1. rhombohedral Ir3Te8, substitutional I impurity at the Te site (ITe) (4-fold site), 1 in 32: optB88-vdW (remark: doubtful: it includes the strain energy of another functional's geometry) substitution energy E_sub 0.60 eV
2. KGeF2Cl (space group P21/m), neutral missing F atom (VF), 40-atom cell, from the pure elements: HSE (remark: doubtful: it includes the strain energy of another functional's geometry) formation energy E_f 4.87 eV
3. YCu2Al3 (space group P6/mmm), Ca substituting for Y, 1 in 6: r2SCAN+D3(BJ)+SOC (remark: doubtful: it includes the strain energy of another functional's geometry) substitution energy E_sub 0.71 eV
4. Ti2Sn2SSe7 (space group P3m1), neutral missing Sn atom (VSn) (site 1 of 2), 36-atom cell: rVV10 D(E) averaged from about 0.4 eV below to about 0.4 eV above E_F 0.637 states/eV per atom
5. Ni2AuSn4 (space group R-3m): HSEsol D(E) averaged from about 0.2 eV below to about 0.2 eV above E_F 0.290 states/eV per atom
6. BaPd2Ga (space group R-3m): HSE (remark: doubtful: it includes the strain energy of another functional's geometry) E_form -0.82 eV atom⁻¹
7. CsKO2 (space group C2/c), neutral missing Cs atom (VCs), 32-atom cell: GGA-PBEsol (remark: doubtful: the cell's symmetry or starting geometry may have kept it from a lower structure) calculated widest DOS gap near the Fermi level E_F 2.055 eV, calculated HOMO-LUMO gap 0.000 eV
8. Nb4Ru (space group R-3m): PET-OMAD-S (machine-learned potential) B_0 188 GPa
9. LaSnO (space group P4/nmm): HSE (remark: doubtful: it includes the strain energy of another functional's geometry) E_form -2.27 eV atom⁻¹
10. (111)-oriented vacancy-ordered double perovskite Rb2ZrCl6 surface (space group Fm-3m), 17.5 Å film: r²SCAN electron affinity (EA) 3.17 eV
11. SrAg3Al2 (space group P6/mmm), substitutional La impurity at the Sr site (LaSr), 16.7% La: r²SCAN unit-cell parameter a 5.795 Å, c-axis length 4.245 Å, average distance from the impurity site to the 18 nearest atoms 3.483 Å, relative change in mean atomic volume -0.395 %
12. RhAuCu2 (space group P4/mmm): TM D(E) averaged from about 0.2 eV below to about 0.2 eV above E_F 1.034 states/eV per atom, mean carrier speed at the Fermi energy 2.943 10⁵ m/s